{"compound": "Ru", "space_group": "P63/mmc", "system": "step along [1-210] (that of faces tilted towards (10-10)) on the (10-11) surface, unreconstructed, terrace ending in a close pair of planes, one layer high, from the vicinal (40-43) surface with terraces 18.2 Å wide, lowest-energy edge termination in PBEsol, whose least coordinated atom is Ru with 8 neighbours", "method": "LDA on rescaled PBEsol geometries", "remark": "the same calculation in r2SCAN+rVV10 missed its lab check; depends on the convention for the terraces' area, here their perpendicular projection", "step formation energy per period [meV]": 308, "step formation energy per length [meV/Å]": 115.1}